Crystal & Space group & System & Theory & Remark & Result \\
\hline
BaO(10-10) & P6_3/mmc & 11.7 Å film & HSE & - & γ_surf 0.46 J/m^2 \\
Na2RbAsCl6 & R-3 & - & DFT-LDA & doubtful & effective mass of electrons 1.24 mₑ \\
β-Ga2Se3 & - & substitutional Rh impurity at the Ga site (Rh(Ga)) (site 1 of 2), 8.33% Rh & r²SCAN & - & a 6.727 angstrom; cell length b 11.71 angstrom; lattice constant c 6.635 angstrom; average distance from the dopant site to its 4 nearest neighbors 2.400 angstrom; volumetric strain based on volume per atom -1.223 % \\
GaIn4P4Sb(100) & Imm2 & 4.2 Å film & GGA-PBEsol & - & γ_surf 0.51 J/m^2 \\
Zn3CuHf4(110) & P4/mmm & 4.6 Å film & HSE & - & workfunction 3.99 eV \\
ZrLa2SrO6 & R3 & - & RS-DDH & - & calculated maximum bandgap in the neighbourhood of the Fermi energy 6.379 eV; calculated energy gap between occupied and unoccupied states 6.379 eV \\
InGa3Se4 & Pm-3m & - & GAM & - & enthalpy of formation -0.20 eV atom⁻¹ \\
HgRbCsTe & P4_222 & - & r²SCAN+D3(BJ) & doubtful: it includes the strain energy of another functional's geometry & enthalpy of formation -0.92 eV atom⁻¹ \\
MnHfO4 & P2/c & substitutional F impurity at the O site (F(O)) (next to 2 Hf and 1 Mn), 1 in 16 & HLE16 & not the ground state & total spin magnetic moment of the cell 13 μ_B; largest local magnetic moment (spin contribution) 4.049 μ_B \\
Sc7Ge2Te2 & Imm2 & (010) surface, 13.7 Å film & r²SCAN & - & mean nearest-neighbor separation 2.774 angstrom; distance between the top and bottom atomic planes of the slab 12.47 angstrom; minimum interatomic distance 2.634 angstrom \\
AlTa4Si(100) & I422 & 9.3 Å film & r²SCAN & - & density of states within about 0.2 eV of the Fermi energy 0.772 states/eV per atom \\
Ga2AgPd2Sc(11-20) & P-3m1 & 8.8 Å film & HSE & - & calculated electronic band gap 0.00 eV \\